Q: What does optB86b-vdW on r²SCAN geometries give for Zr diffusion via vacancies in PtAl2 (No. 225) (substitutional on the Al site, paired with an Al vacancy, chemical potentials limited by the elemental phases or spontaneous vacancy formation, competing compounds neglected) (remark: the same calculation in r2SCAN missed its lab check; diffusion in real samples may be far faster)?
A: The Ea for diffusion, equilibrium cv, Pt-rich is 1.77 eV and the Ea for diffusion, equilibrium cv, Al-rich is 3.10 eV.

Q: What does PBEsol on r²SCAN geometries give for Ir migration by the vacancy mechanism in ZrN (Fm-3m) (on N's site, paired with a vacancy of N, rich limits set by the pure elements or spontaneous vacancies, ignoring other compounds) (remark: the same calculation in r2SCAN missed its lab check; diffusion in real samples may be far faster)?
A: The Ea for diffusion, equilibrium cv, Zr-rich is 3.46 eV and the Ea for diffusion, equilibrium cv, N-rich is 6.43 eV.

Q: What does optB86b-vdW on r²SCAN geometries give for Sc diffusion via vacancies in Zr (No. 194) (substituting for Zr, as a complex with a vacant Zr site) (remark: the same calculation in r2SCAN missed its lab check on differences between solutes)?
A: The Ea for diffusion, equilibrium cv is 2.80 eV and the activation energy of diffusion at a fixed vacancy concentration is 0.63 eV.

Task: estimate the optB86b-vdW on r²SCAN geometries result for Co diffusion via vacancies in NbSi2 (No. 180) (substitutional on the Si site, paired with a Si vacancy, chemical potentials limited by the elemental phases or spontaneous vacancy formation, competing compounds neglected) (remark: the same calculation in r2SCAN missed its lab check; diffusion in real samples may be far faster).
Answer: Ea for diffusion, equilibrium cv, Nb-rich 2.13 eV and Ea for diffusion, equilibrium cv, Si-rich 2.93 eV

Task: estimate the optB86b-vdW on r²SCAN geometries result for La diffusion via vacancies in OsAl (No. 221) (La_Os + V_Os start, lowest-energy pair with La on the Al site, rich limits from the elemental phases or spontaneous vacancy formation, competing phases ignored) (remark: the same calculation in r2SCAN missed its lab check; an upper bound; diffusion in real samples may be far faster).
Answer: Ea for diffusion, equilibrium cv, Os-rich 3.81 eV and Ea for diffusion, equilibrium cv, Al-rich 3.08 eV

Task: estimate the PBEsol on r²SCAN geometries result for Au diffusion via vacancies in Pd2Si (No. 189) (substitutional on the Pd site, paired with a Pd vacancy, chemical potentials limited by the elemental phases or spontaneous vacancy formation, competing compounds neglected) (remark: the same calculation in r2SCAN missed its lab check; diffusion in real samples may be far faster).
Answer: Ea for diffusion, equilibrium cv, Pd-rich 2.79 eV and Ea for diffusion, equilibrium cv, Si-rich 1.65 eV

Task: estimate the optB86b-vdW on r²SCAN geometries result for Fe diffusion via vacancies in WSi2 (No. 139) (substitutional on the W site, paired with a W vacancy, chemical potentials limited by the elemental phases or spontaneous vacancy formation, competing compounds neglected) (remark: the same calculation in r2SCAN missed its lab check; may not be converged with the cell's size; an upper bound; diffusion in real samples may be far faster).
Answer: Ea for diffusion, equilibrium cv, W-rich 9.29 eV and Ea for diffusion, equilibrium cv, Si-rich 8.37 eV

Task: estimate the PBEsol on r²SCAN geometries result for Sc migration by the vacancy mechanism in TaC (Fm-3m) (on Ta's site, paired with a vacancy of Ta, rich limits set by the pure elements or spontaneous vacancies, ignoring other compounds) (remark: the same calculation in r2SCAN missed its lab check; a saddle isn't fully relaxed; diffusion in real samples may be far faster).
Answer: Ea for diffusion, equilibrium cv, Ta-rich 9.21 eV and Ea for diffusion, equilibrium cv, C-rich 8.78 eV

Q: What does PBEsol on r²SCAN geometries give for Sn migration by the vacancy mechanism in MoC (P-6m2) (on C's site, paired with a vacancy of C, rich limits set by the pure elements or spontaneous vacancies, ignoring other compounds) (remark: the same calculation in r2SCAN missed its lab check; an upper bound; diffusion in real samples may be far faster)?
A: The Ea for diffusion, equilibrium cv, Mo-rich is 4.10 eV and the Ea for diffusion, equilibrium cv, C-rich is 4.55 eV.

Q: What does PBEsol on r²SCAN geometries give for Fe diffusion via vacancies in Ru2Al3 (No. 139) (substitutional on the Al site, paired with an Al vacancy, chemical potentials limited by the elemental phases or spontaneous vacancy formation, competing compounds neglected) (remark: the same calculation in r2SCAN missed its lab check; an upper bound; diffusion in real samples may be far faster)?
A: The Ea for diffusion, equilibrium cv, Ru-rich is 2.72 eV and the Ea for diffusion, equilibrium cv, Al-rich is 3.84 eV.

Task: estimate the PBEsol on r²SCAN geometries result for Ir diffusion via vacancies in VN (No. 187) (substitutional on the N site, paired with a N vacancy, chemical potentials limited by the elemental phases or spontaneous vacancy formation, competing compounds neglected) (remark: the same calculation in r2SCAN missed its lab check; may not be converged with the cell's size; an upper bound; diffusion in real samples may be far faster).
Answer: Ea for diffusion, equilibrium cv, V-rich 3.43 eV and Ea for diffusion, equilibrium cv, N-rich 6.19 eV

Q: What does optB86b-vdW on r²SCAN geometries give for Pt diffusion via vacancies in ZrSi2 (No. 63) (substitutional on the Zr site, bound to V_Zr, lattice parameters c < a < b, chemical-potential bounds set by elemental phases or spontaneous vacancies, no competing compounds) (remark: the same calculation in r2SCAN missed its lab check; diffusion in real samples may be far faster)?
A: The Ea for diffusion, equilibrium cv, Zr-rich is 6.77 eV and the Ea for diffusion, equilibrium cv, Si-rich is 4.76 eV.

Task: estimate the DFT-r2SCAN result for Cd diffusion via vacancies in Ti2AlC (No. 194) (substituting for Al, as a complex with a vacant Al site) (remark: this method missed its lab check; diffusion in real samples may be far faster).
Answer: activation energy of diffusion with equilibrium vacancies, referenced to bulk Al 3.78 eV

Task: estimate the DFT-r2SCAN result for Sn diffusion via vacancies in HfN (No. 225) (substitutional on the N site, paired with a N vacancy, chemical potentials limited by the elemental phases or spontaneous vacancy formation, competing compounds neglected) (remark: this method missed its lab check; diffusion in real samples may be far faster).
Answer: Ea for diffusion, equilibrium cv, Hf-rich 2.74 eV and Ea for diffusion, equilibrium cv, N-rich 3.62 eV

Task: estimate the RPBE on r²SCAN geometries result for Sc diffusion via vacancies in Nb (No. 229) (substituting for Nb, as a complex with a vacant Nb site) (remark: the same calculation in r2SCAN missed its lab check on differences between solutes).
Answer: Ea for diffusion, equilibrium cv 2.77 eV and activation energy of diffusion at a fixed vacancy concentration 0.16 eV

Q: What does optB86b-vdW on r²SCAN geometries give for Bi diffusion via vacancies in MoP (No. 187) (substitutional on the Mo site, paired with a Mo vacancy, chemical potentials limited by the elemental phases or spontaneous vacancy formation, competing compounds neglected) (remark: the same calculation in r2SCAN missed its lab check; a structure wasn't relaxed in its final electronic state; a saddle isn't fully relaxed; an upper bound; diffusion in real samples may be far faster)?
A: The Ea for diffusion, equilibrium cv, Mo-rich is 5.73 eV and the Ea for diffusion, equilibrium cv, P-rich is 4.36 eV.